Mg5Al in P-62m was studied in r²SCAN, where its bulk modulus equals 44 GPa.

Within r²SCAN, Ga₂LaYZn₂ in P3m1, no. 156 is found to have a bulk modulus of 73 GPa.

Hg2Cd3SeS4 in I-4m2 was studied in r²SCAN+rVV10, where its bulk modulus equals 59 GPa.

Within r²SCAN+U, Ba2Co(OH)6 in P21/c is found to have a bulk modulus of 44 GPa.

Within r²SCAN, CoPd3Ge4 in Pm is found to have a bulk modulus of 133 GPa.

Within r²SCAN, Ge₂Pt₃Si₂ in C2/m, no. 12 is found to have a bulk modulus of 157 GPa.

Within r²SCAN, LaZn3As3 in Pnma is found to have a bulk modulus of 70 GPa.

Within r²SCAN, Ca₃Sr₂Zn₄ in P2₁/c, no. 14 is found to have a bulk modulus of 27 GPa.